Task: estimate the HSE result for a Ge dangling bond with mixed back-bonding (two Si, one Ge) near SiO2-covered relaxed Si0.5Ge0.5(001) (0.9 Å into the Si0.5Ge0.5 from interface 1, total charge 0, reaction: Ge-H + HF → Ge-F + H2) (remark: one path at one site in one model; not checked against measurements).
Answer: initial-state energy relative to the isolated neutral passivated site and gas-phase HF -0.08 eV, saddle-point energy measured from the neutral passivated site and a gas-phase HF molecule at infinite separation 1.82 eV, product-state energy referenced to the isolated neutral passivated defect and gaseous HF 0.84 eV and reaction energy from isolated reactants to isolated products -0.16 eV

Task: estimate the HSE result for a Si dangling bond (backed by two O and one Si) near the interface of SiO2 on Si(111) (1.4 Å into the amorphous SiO2 from interface 1, total charge 0, reaction: Si-H + HF → Si-F + H2) (remark: one path at one site in one model; an end point may not be fully relaxed; not checked against measurements).
Answer: initial-state energy relative to the isolated neutral passivated site and gas-phase HF 0.05 eV, saddle-point energy measured from the neutral passivated site and a gas-phase HF molecule at infinite separation 1.11 eV and reaction energy from isolated reactants to isolated products -1.30 eV

Q: What does RPBE give for a Si dangling bond (backed by two Si and one O) near the interface of HfO2 on Si(001) (0.4 Å into the Si from interface 1, the upper (001) face of Si against HfO2, total charge 0, reaction: Si-H + HF → Si-F + H2) (remark: one path at one site in one model; not checked against measurements)?
A: The initial-state energy relative to the isolated neutral passivated site and gas-phase HF is 0.59 eV, the saddle-point energy measured from the neutral passivated site and a gas-phase HF molecule at infinite separation is 1.17 eV, the product-state energy referenced to the isolated neutral passivated defect and gaseous HF is -0.37 eV and the reaction energy from isolated reactants to isolated products is -1.00 eV.